Computed values

Calculations on Li substituting for Ga (site 2 of 3) in La2Zn3Ga4Sn (C222) (1 in 12) with DFT (PBEsol) yield a ΔE$_{sub}$ of 0.33 eV.
Calculations on tin on the copper site (site 2 of 2) in permingeatite (Cu$_{3}$SbSe$_{4}$) (1 of 12 replaced) with DFT (PBEsol) yield a ΔE$_{sub}$ of 0.60 eV.
Calculations on chromium on the titanium site in L21 TiCu$_{2}$Al (1 of 8 replaced) with PET-OMat-S (machine-learned potential) yield a ΔE$_{sub}$ of 1.30 eV.
With HSE06+D3(BJ), we obtain for Sb_Te in monoclinic ReMo2S5Te (Cm) (site fraction 1/4) (remark: doubtful: it includes the strain energy of another functional's geometry) a ΔE$_{sub}$ of -0.40 eV.